First-principles data

Within r2SCAN meta-GGA, Al4Ag4La3 (Immm) is found to have a bulk elastic modulus of 67 GPa. Within RPBE, the (210) surface of ZrGa (Pnma) is found to have a H adsorption energy (RPBE) of -0.614 eV. NiAs-type MgTe (start: r²SCAN) was studied in GW (G₀W₀@r2SCAN), where its theoretical bandgap energy equals 2.08 eV. In the lab, MgTe (phase not stated) shows a band gap of 3.6 eV. Within r2SCAN meta-GGA, the (11-26) IrCaF6 surface (R-3) is found to have a surface formation energy of 0.48 J/m^2.